First-principles data

Ge4Si3 (R3m) was studied in SevenNet-0 (machine-learned potential), where its formation energy per atom equals -0.01 eV atom⁻¹.